r2SCAN+rVV10//rev-vdW-DF2 gives the reaction Rh(hfac)(CO)* → Rh(hfac)* + CO* on Rh(111) (hfac: hexafluoroacetylacetonate) (remark: this method puts whole depositions too far uphill; the slab's lower magnetic state isn't used) a surface reaction energy ΔE, each adsorbate in its own cell of 0.28 eV. ωB97X-D3(BJ) predicts that gaseous COS⁺ (doublet, cation of: carbonyl sulfide) has a distance between C and O of 1.125 Å, a distance between C and S of 1.635 Å and a θ_O-C-S of 180 deg. transition-state theory on ωB97M-V//r2SCAN+rVV10 predicts that 3-hexyne adsorbed on amorphous Si3N4 with 4.3 NH2 and 4.3 NH per nm² (1.16 nm² cell) (remark: not checked against measurements; one patch of a glass that a learned potential made; the slab has a lower form) has a molecular desorption activation energy from the local Arrhenius slope at 250 °C of 0.71 eV, a decadic logarithm of the molecular desorption rate constant in s⁻¹ at 150 °C of 8.4, a decadic logarithm of the molecular desorption rate constant in s⁻¹ at 250 °C of 10.0, a decadic logarithm of the molecular desorption rate constant in s⁻¹ at 350 °C of 11.1 and a decadic logarithm of the molecular desorption rate constant in s⁻¹ at 450 °C of 11.9. CCSD(T)//PBE0-D3(BJ) gives the gas-phase reaction Ir(acac)(C4H6) → Ir(C4H6) + acac (C4H6: butadiene, acac: acetylacetonato) (remark: not checked against measurements) a bond dissociation enthalpy at 298 K of 501.2 kJ mol⁻¹. r2SCAN+rVV10//rev-vdW-DF2 predicts that *CNC(CH3)NC + *O → *CNC(CH2)NC + *OH on Co(0001) (remark: not checked against measurements) has a surface reaction energy ΔE, each adsorbate in its own cell of 0.73 eV. r2SCAN+rVV10 gives ZrO2:(In,Nb) in the polar Pca2₁ phase, on 6.25% and 6.25% of cation sites respectively (fully relaxed Zr28In2Nb2O64 supercell, one special quasi-random structure) a mean qB(In) of 2.03 e, a mean qB(Zr) of 2.69 e, a mean qB(Nb) of 2.88 e and a mean qB(O) of -1.33 e. GGA-PBEsol gives AlN (wurtzite), O content 6.25% of anion sites, compensating cation vacancies 2.08% of cation sites (Al47N45O3 supercell, +3% biaxial strain in the (0001) film plane) (remark: not checked against measurements) a unit-cell dimension a of 3.207 Å and a cell length c of 4.868 Å. PBEsol on rescaled r2SCAN geometries gives an isolated [111] wire in vacuum, 0.48 nm in diameter, of cubic Cu (#225) (longitudinal transport at 300 K, 10 atoms per period) (remark: not checked against measurements; partly reconstructed from the ideal cut) a conductance in the ballistic limit of 3.00 G₀, a ballistic conductance per unit area of 1.27 ×10¹⁵ S/m², a per-area ballistic conductance ratio (G/A)/(G/A)_bulk of 1.13 and a conductivity ratio σ/σ_bulk assuming equal, constant relaxation times of 1.08. r²SCAN gives an excess Fe atom in non-crystalline SiO2 (charge state +1, averaged over the lowest-energy site in each cell) (remark: this method missed its lab check; a learned potential made the glass) a separation of the iron atom from its closest neighbor of 2.06 Å. r²SCAN predicts that Hf replacing Sc in cubic Al3Sc (#221) has a q_Bader(Hf) of 0.75 e, a local magnetic moment on Hf of 0.0 Bohr magnetons, a trace of the relaxation volume tensor of -2.0 Å^3 and a minimum Hf-Al distance of 2.89 Å. scalar-relativistic r2SCAN predicts that an isolated pair of neutral Mg and Br atoms (lowest electronic state found) has a highest occupied molecular orbital energy at a separation of 1.2 Å of -3.39 eV, a highest occupied molecular orbital energy at a separation of 1.3 Å of -3.65 eV, a highest occupied molecular orbital energy at a separation of 1.4 Å of -3.87 eV, a highest occupied molecular orbital energy at a separation of 1.5 Å of -4.03 eV, a highest occupied molecular orbital energy at a separation of 1.6 Å of -4.16 eV and a highest occupied molecular orbital energy at a separation of 1.8 Å of -4.39 eV. r²SCAN predicts that an O vacancy with added H near the interface of SiO2 on the polar faces of GaN (0.7 Å into amorphous SiO2 from interface 1 (Ga face, (0001), of GaN)) (remark: one site in one model; the passivant doesn't stay bonded at the defect; the same calculation in HSE06 missed its lab check) has a (+3/+1) charge transition level above the VBM of GaN of 0.46 eV. r2SCAN+rVV10 predicts that a free-standing (001) film of 6 cation layers cut from tetragonal (P42/nmc) Hf0.5Zr0.5O2 (indexed on a 3.6 × 3.6 × 5.2 Å cell, Hf and Zr in alternate planes, with 2 × (O replaced by NH) on each face per 26 Å² cell) (remark: not checked against measurements; it may have no barrier to the lower form; only metastable) has a cation layer 1–2 spacing change vs. bulk (layer 1 at surface, avg. of both sides) of -0.5 %, a cation layer 2–3 spacing change vs. bulk (layer 1 at surface, avg. of both sides) of 0.5 % and a cation layer 3–4 spacing change vs. bulk (layer 1 at surface, avg. of both sides) of 0.3 %. LAK on r2SCAN geometries predicts that an H atom (neighbours Ga at 1.65 Å (which has 3 O), Zn at 1.72 Å (3 O); nearest O at 2.75 and 2.85 Å) at an O vacancy holding one H (charge 0; as H on metal; the missing O was bonded to 1 Ga and 2 Zn; nearest metals Ga at 1.7 Å, Zn at 2.1 Å, In at 2.6 Å, Zn at 3.0 Å and Zn at 3.4 Å) in amorphous-phase InGaZnO4 (remark: a learned potential made the glass; this form is never the stable one in HSE06) has an integrated s spin density within the atom's PAW sphere of 0.008 electrons. rev-vdW-DF2//r2SCAN+rVV10 gives SiMe3(NH2) adsorbed on hydroxylated α-Al2O3(0001), with 15.3 bridging OH per nm² (coverage 0.73 per nm², intact) (remark: not checked against measurements) an Ead (negative values indicate attraction to the surface) of -0.64 eV. DD-RSH-CAM gives interstitial B in ZrO2 (Pca21) a nearest-neighbor B-O distance (charge state +3) of 1.34 Å and a nearest-neighbor B-O distance (charge state -1) of 1.47 Å. ωB97M-V/C-PCM//B3LYP-D4 gives the aqueous oxidation of the Si-P bond of SiH2(OH)-PH2 (a cluster model of phosphorus-doped silicon) by peracetic acid (3 further explicit waters, etchant at 1 mol/L, an alternative to the lowest path found, multistep oxidation) (remark: this method missed its lab check) a maximum Gibbs energy rise from the reactants or any minimum to a later transition state at 25 °C of 92.4 kJ mol⁻¹. r2SCAN+rVV10 gives free-standing wz-GaN(0001) (bulk space group P6_3mc, thickness of 6 cation layers) (2×2 supercell, 3 Cl⁻ adsorbed on the positive surface and as many H⁺ on the negative surface per 35 Å² cell) (remark: not checked against measurements) a mean QTAIM charge of the cations in cation plane 1 from the surface at the positive end of the polarization of 1.63 e, a mean QTAIM charge of the cations in cation plane 2 from the surface at the positive end of the polarization of 1.62 e, a mean QTAIM charge of the cations in cation plane 3 from the surface at the positive end of the polarization of 1.62 e, a mean QTAIM charge of the cations in cation plane 4 from the surface at the positive end of the polarization of 1.62 e, a mean QTAIM charge of the cations in cation plane 5 from the surface at the positive end of the polarization of 1.62 e and a mean QTAIM charge of the cations in cation plane 6 from the surface at the positive end of the polarization of 1.63 e. HSE06 on r2SCAN+rVV10 geometries gives a freestanding (110)-oriented monoclinic HfO2 (P21/c) thin film with a thickness of 5 cation layers (uncovered surfaces) (remark: not checked against measurements; the k-mesh can miss a band edge) a bulk-based electron affinity of the surface with the higher vacuum level of 1.26 eV and a bulk-referenced electron affinity (lower-vacuum-level side) of 1.22 eV. GGA-PBEsol predicts that Bi migration by the vacancy mechanism in 4H-SiC (P63mc) (path: the lowest for long-range travel within one plane, on Si's site, paired with a vacancy of Si, charge +1) (remark: a rival form or path lies close; the supercell may bias an open shell's anisotropy; not checked against measurements) has a dE_m/dε for in-plane biaxial strain, (001) plane (ε > 0 in tension) of -311 meV/%, a smallest signed change in migration barrier per unit tensile strain over all orientations, uniaxial stress along [100] of -183 meV/% and a largest (most positive) strain coefficient of the migration energy among orientations, under uniaxial tension along [100] of -23 meV/%. rev-vdW-DF2 predicts that the reaction CH3CH(CH3)OH* → CH3CH(CH2)OH* + H* on Ir(111) precovered with 11.6 F per nm² (1.03 nm² cell) (remark: this method missed its lab check on clean surfaces' barriers) has a barrier height from the adsorbed reactant to the transition state of 0.48 eV and a ΔETS relative to the clean surface (gas-phase reference for both) of -1.61 eV. ωB97M-V//ωB97X-D3(BJ) predicts that gaseous InH3(PMe3) (name: trihydrido(trimethylphosphine)indium) (remark: not checked against measurements; the ion is at best metastable) has a negative-ion vertical detachment energy (ion made up of loosely held fragments) of 1.40 eV. r2SCAN-D4//ωB97X-D3(BJ) predicts that the VO + H channel of gas-phase V(O)H dissociation (remark: not checked against measurements) has a bond strength (BDE, 0 K) of 2.39 eV. harmonic transition-state theory on RPBE//rev-vdW-DF2 gives the reaction Si2Cl6* → SiCl2SiCl3* + Cl* on Si-terminated TiSi(210) (axes b < c < a) (remark: DFT didn't follow the whole path; the saddle is mainly another motion than the bond's breaking; the reactant is unbound in this method, so this means little) a log10 of the rate constant of the forward reaction in s⁻¹ at 200 °C of 9.5, a log10 of the rate constant of the forward reaction in s⁻¹ at 300 °C of 10.0 and a log10 of the rate constant of the forward reaction in s⁻¹ at 400 °C of 10.4.